{"formula": "AlN", "sg": "P63mc", "case": "ordered alloy with Mg on 1 of 8 Al sites, wurtzite structure, neutral Al7MgN8 cell of symmetry P3m1, in shear on (10-10) along [-12-10], other stresses relaxed", "xc": "PBEsol", "remark": "not checked against measurements; earlier instabilities weren't tested", "ideal shear strength (first peak of the true stress) [GPa]": 12.3, "engineering shear strain at the peak stress [%]": 20, "change in the ideal shear strength from the pure host's [%]": -27.0}
{"formula": "Si", "sg": "#227", "case": "periodically ordered alloy containing 1 Ti_Si per 16 Si lattice sites, Si₁₅Ti (F4̄3m), uncharged cell, pure shear stress on (111) along [112̄], other stresses zero", "xc": "PBEsol", "remark": "not checked against measurements; the structure may change to another form before the highest stress; the functionals may not fail in the same way; earlier instabilities weren't tested", "ideal shear strength (first peak of the true stress) [GPa]": 3.24, "engineering shear strain at the peak stress [%]": 14}